{"formula": "tetragonal Zn2Ni3Si", "sg": "P4/mmm", "case": "(110) slab, spin-unpolarized", "xc": "DFT-r2SCAN", "surface energy [J/m2]": 1.58}
{"formula": "monoclinic SF8", "sg": "C2/m", "case": "(20-5) slab", "xc": "r2SCAN+rVV10", "surface energy [J/m2]": 0.09}